| crystal | system | theory | remark | result |
|---|---|---|---|---|
| Si(110) whose top-layer Si atoms each carry one F | etch step (*Si)SiF3 + Cl(g) → *Si• + SiClF3(g) (Cl• breaking the last Si-Si back bond; once the site has reacted with 2 F2), surface area of 1.25 nm² per cell | transition-state theory on r²SCAN+rVV10 | this method missed its lab check on barriers; a barrierless path may exist; semilocal DFT tends to lower or remove radicals' barriers; without the halogen atom's spin-orbit coupling | log10 of the rate per empty site in s⁻¹ for gas-phase reactant at 1 Torr crossing the barrier at 25 °C 3.1; log10 of the rate per empty site in s⁻¹ for gas-phase reactant at 1 Torr crossing the barrier at 250 °C 3.7; log10 of the rate per empty site in s⁻¹ for gas-phase reactant at 1 Torr crossing the barrier at 600 °C 4.1 |
| α-cristobalite SiO2(101) slab with 4.9 single Si–OH groups per square nanometer of surface | reaction O-Sn(tBu)(NMe2)2* + H2O → O-Sn(tBu)(NMe2)(OH)* + HNMe2 (co-reactant's ligand exchange; following O-H* + Sn(tBu)(NMe2)3 → O-Sn(tBu)(NMe2)2* + HNMe2; the grafted Sn is bonded to one O of the surface), in-plane supercell area of 1.63 nm² | transition-state theory on HSE06-D3(BJ)//r²SCAN+rVV10 | r2SCAN+rVV10 missed its lab check on barriers; the products lie above the transition state | log10 reaction rate (s⁻¹ per free site, from the gas, 1 Torr, 200 °C) 4.8; log10 reaction rate (s⁻¹ per free site, from the gas, 1 Torr, 300 °C) 4.3; log10 reaction rate (s⁻¹ per free site, from the gas, 1 Torr, 400 °C) 3.9; log10(k/s⁻¹) from the adsorbed state at 100 °C 7.2; log10(k/s⁻¹) from the adsorbed state at 200 °C 8.2; log10(k/s⁻¹) from the adsorbed state at 300 °C 8.8 |
| pristine bixbyite Y2O3(111) | etch step *Y + *OH + HBr(g) → *Y-Br + H2O(g) (HBr turning OH into H2O; once the site has reacted with 1 HBr), simulation cell of 1.94 nm² | transition-state theory on HSE06-D3(BJ)//r²SCAN+rVV10 | not checked against measurements | log10 reaction rate (s⁻¹ per free site, from gas, 1 Torr, 25 °C) 1.5; log10 reaction rate (s⁻¹ per free site, from gas, 1 Torr, 250 °C) 2.0; log10 reaction rate (s⁻¹ per free site, from gas, 1 Torr, 600 °C) 2.3; log10(k/s⁻¹) for barrier crossing from the adsorbed state at 25 °C 4.7; log10(k/s⁻¹) for barrier crossing from the adsorbed state at 250 °C 7.9; log10(k/s⁻¹) for barrier crossing from the adsorbed state at 600 °C 9.5 |
| hexagonal La2O3(0001) hydroxylated to 10.0 OH/nm² | reaction O-AlMe(OiPr)* + H2O → O-Al(OH)(OiPr)* + CH4 (co-reactant's ligand exchange; following O-H* + AlMe2(OiPr) → O-AlMe(OiPr)* + CH4; the grafted Al is bonded to one O and one OH of the surface), A = 1.20 nm² per surface cell | transition-state theory on rev-vdW-DF2//r²SCAN+rVV10 | r2SCAN+rVV10 missed its lab check on barriers | base-10 logarithm of the per-site rate (s⁻¹, per free site) of barrier crossing from the gas at 1 Torr and 100 °C -4.1; base-10 logarithm of the per-site rate (s⁻¹, per free site) of barrier crossing from the gas at 1 Torr and 200 °C -3.0; base-10 logarithm of the per-site rate (s⁻¹, per free site) of barrier crossing from the gas at 1 Torr and 300 °C -2.2; base-10 logarithm of the per-site rate (s⁻¹, per free site) of barrier crossing from the gas at 1 Torr and 400 °C -1.6; log10(k/s⁻¹) from the adsorbed state at 100 °C -1.7; log10(k/s⁻¹) from the adsorbed state at 200 °C 1.3 |
| Si0.5Ge0.5(100)-(2×1), with one H on each dimer atom | etch step (*Ge)(*Si)(*SiH)GeF + HF(g) → (*Ge)(*SiH)GeF2 + *SiH (HF breaking the Ge-Si back bond), at the Ge that starts bonded to F at 1.77, Si at 2.40, Si at 2.46 and Ge at 2.44 Å, whose 2.40 Å bond breaks, 1.22 nm² cell | transition-state theory on rev-vdW-DF2//r²SCAN+rVV10 | r2SCAN+rVV10 missed its lab check on barriers; one random arrangement of the alloy | log10 reaction rate (s⁻¹ per free site, from gas, 1 Torr, 25 °C) -16.6; log10 reaction rate (s⁻¹ per free site, from gas, 1 Torr, 250 °C) -8.3; log10 reaction rate (s⁻¹ per free site, from gas, 1 Torr, 600 °C) -3.7; log10(k/s⁻¹) for barrier crossing from the adsorbed state at 25 °C -15.1; log10(k/s⁻¹) for barrier crossing from the adsorbed state at 250 °C -3.3; log10(k/s⁻¹) for barrier crossing from the adsorbed state at 600 °C 3.0 |
| slab of Ge(111) whose top-layer atoms are each capped with one H | etch step (*Ge)3GeH + MeOH(g) → (*Ge)3Ge(OCH3) + H2(g) (MeOH replacing H), simulation cell of 1.25 nm² | transition-state theory on RPBE//r²SCAN+rVV10 | r2SCAN+rVV10 missed its lab check on barriers | log10 reaction rate (s⁻¹ per free site, from gas, 1 Torr, 25 °C) -29.3; log10 reaction rate (s⁻¹ per free site, from gas, 1 Torr, 250 °C) -15.9; log10 reaction rate (s⁻¹ per free site, from gas, 1 Torr, 600 °C) -8.6 |
| bare monoclinic ZrO2(001) | etch step CCl4(g) → CCl3 (near the surface, with no covalent bond to it) + Cl (on 2 Zr), where the CCl3 is held as a cation (CCl4 breaking its C-Cl bond), 1.07 nm² cell | transition-state theory on HSE06-D3(BJ)//r²SCAN+rVV10 | not checked against measurements; the saddle may be that of another motion; the surface is metastable, as it has a lower form | log10 of the rate per empty site in s⁻¹ for gas-phase reactant at 1 Torr crossing the barrier at 25 °C -4.0; log10 of the rate per empty site in s⁻¹ for gas-phase reactant at 1 Torr crossing the barrier at 250 °C -1.5; log10 of the rate per empty site in s⁻¹ for gas-phase reactant at 1 Torr crossing the barrier at 600 °C -0.1; log10(k/s⁻¹) from the adsorbed state at 25 °C -3.4; log10(k/s⁻¹) from the adsorbed state at 250 °C 3.5; log10(k/s⁻¹) from the adsorbed state at 600 °C 7.1 |
| H/4H-SiC(000-1) at a coverage of one H on every surface C site | etch step (*Si)3CH + HF(g) → (*Si)3CF + H2(g) (HF replacing H), simulation cell of 0.98 nm² | transition-state theory on r²SCAN+rVV10 | this method missed its lab check on barriers; on the hexagonally stacked one of this polytype's two terraces | log10 reaction rate (s⁻¹ per free site, from gas, 1 Torr, 25 °C) -56.9; log10 reaction rate (s⁻¹ per free site, from gas, 1 Torr, 250 °C) -30.7; log10 reaction rate (s⁻¹ per free site, from gas, 1 Torr, 600 °C) -16.6; log10(k/s⁻¹) for barrier crossing from the adsorbed state at 25 °C -51.4; log10(k/s⁻¹) for barrier crossing from the adsorbed state at 250 °C -24.0 |
| hydroxylated α-Al2O3(0001), with 15.3 bridging OH per nm² | reaction Fe(CO)5 → Fe(CO)4* + CO (neutral ligand's displacement), 1.37 nm² cell | transition-state theory on rev-vdW-DF2//r²SCAN+rVV10 | not checked against measurements | base-10 logarithm of the per-site rate (s⁻¹, per free site) of barrier crossing from the gas at 1 Torr and 100 °C -16.1; base-10 logarithm of the per-site rate (s⁻¹, per free site) of barrier crossing from the gas at 1 Torr and 200 °C -12.3; base-10 logarithm of the per-site rate (s⁻¹, per free site) of barrier crossing from the gas at 1 Torr and 300 °C -9.8; base-10 logarithm of the per-site rate (s⁻¹, per free site) of barrier crossing from the gas at 1 Torr and 400 °C -8.0; log10(k/s⁻¹) from the adsorbed state at 100 °C -9.7; log10(k/s⁻¹) from the adsorbed state at 200 °C -4.8 |
| fluorinated anatase TiO2(101) with terminal F at 5.2 per nm² and bridging F at 5.2 per nm² | etch step *TiF2 + HF(g) → *TiF2-F + H (on 1 O) (HF splitting its H-F bond), simulation cell of 1.16 nm² | transition-state theory on RPBE//r²SCAN+rVV10 | not checked against measurements | log10 reaction rate (s⁻¹ per free site, from gas, 1 Torr, 25 °C) -21.1; log10 reaction rate (s⁻¹ per free site, from gas, 1 Torr, 250 °C) -11.1; log10 reaction rate (s⁻¹ per free site, from gas, 1 Torr, 600 °C) -5.8 |
| otherwise adsorbate-free AlN(10-10) surface | reaction Ga(CH3)3(g) + NH2* → NH(Ga(CH3)2)* + CH4(g) (exchange with a surface group; the two bonds swap partners) at a surface Al atom, with an H-terminated N neighbour, 1.23 nm² supercell | transition-state theory on HSE06-D3(BJ)//r²SCAN+rVV10 | not checked against measurements; other bonds change too; the reference surface relaxed to a lower form; the surface rearranged as it relaxed | base-10 logarithm of the per-site rate (s⁻¹, per free site) of barrier crossing from the gas at 1 Torr and 1350 °C 4.0; base-10 logarithm of the per-site rate (s⁻¹, per free site) of barrier crossing from the gas at 1 Torr and 1600 °C 3.5 |
| amorphous HfF4 | ligand transfer F* + HBr → Br* + HF, which hands Br to a top Hf atom (originally bonded to 6 F), surface area of 1.39 nm² per cell | transition-state theory on RPBE//r²SCAN+rVV10 | r2SCAN+rVV10 missed its lab check on barriers; one site of one small amorphous model | log10 of the rate per empty site in s⁻¹ for gas-phase reactant at 1 Torr crossing the barrier at 150 °C -6.3; log10 of the rate per empty site in s⁻¹ for gas-phase reactant at 1 Torr crossing the barrier at 250 °C -4.7; log10 of the rate per empty site in s⁻¹ for gas-phase reactant at 1 Torr crossing the barrier at 350 °C -3.5 |
| clean Ge(001) 2×1 | reaction SiHCl3(g) → SiCl3* + H* (dissociative adsorption; SiCl3 goes to the Sn atom and H to the Ge atom) at neighbouring atoms of two dimers in one row (bare Ge and bare Sn), A = 2.56 nm² per surface cell | transition-state theory on rev-vdW-DF2//r²SCAN+rVV10 | r2SCAN+rVV10 missed its lab check on barriers | base-10 logarithm of the per-site rate (s⁻¹, per free site) of barrier crossing from the gas at 1 Torr and 300 °C -1.7; base-10 logarithm of the per-site rate (s⁻¹, per free site) of barrier crossing from the gas at 1 Torr and 400 °C -1.3; base-10 logarithm of the per-site rate (s⁻¹, per free site) of barrier crossing from the gas at 1 Torr and 500 °C -1.0; log10(k/s⁻¹) from the adsorbed state at 300 °C 6.5; log10(k/s⁻¹) from the adsorbed state at 400 °C 7.2; log10(k/s⁻¹) from the adsorbed state at 500 °C 7.8 |
| H-covered diamond(111) | reaction SiH3(g) + H* → SiH4(g) (abstraction by a radical) at a surface C atom, 0.88 nm² cell | transition-state theory on rev-vdW-DF2//r²SCAN+rVV10 | r2SCAN+rVV10 missed its lab check on barriers | base-10 logarithm of the per-site rate (s⁻¹, per free site) of barrier crossing from the gas at 1 Torr and 700 °C 2.7; base-10 logarithm of the per-site rate (s⁻¹, per free site) of barrier crossing from the gas at 1 Torr and 900 °C 3.1; base-10 logarithm of the per-site rate (s⁻¹, per free site) of barrier crossing from the gas at 1 Torr and 1100 °C 3.4 |
| bare monoclinic WO3(001) | etch step Cl2(g) → Cl (on 1 O) + Cl (on 1 W) (Cl2 breaking its Cl-Cl bond), 1.08 nm² cell | transition-state theory on RPBE//r²SCAN+rVV10 | not checked against measurements | log10 of the rate per empty site in s⁻¹ for gas-phase reactant at 1 Torr crossing the barrier at 25 °C -32.0; log10 of the rate per empty site in s⁻¹ for gas-phase reactant at 1 Torr crossing the barrier at 250 °C -17.6; log10 of the rate per empty site in s⁻¹ for gas-phase reactant at 1 Torr crossing the barrier at 600 °C -9.8 |
| (01-12) GaF3 at the fivefold site | ligand transfer F* + SOCl2 → Cl* + SOFCl, which hands Cl to a top Ga atom (originally bonded to 5 F), surface area of 2.01 nm² per cell | transition-state theory on RPBE//r²SCAN+rVV10 | r2SCAN+rVV10 missed its lab check on barriers; the barrier may be largely the molecule's release from another site | log10 of the rate per empty site in s⁻¹ for gas-phase reactant at 1 Torr crossing the barrier at 150 °C -9.9; log10 of the rate per empty site in s⁻¹ for gas-phase reactant at 1 Torr crossing the barrier at 250 °C -8.1; log10 of the rate per empty site in s⁻¹ for gas-phase reactant at 1 Torr crossing the barrier at 350 °C -6.8 |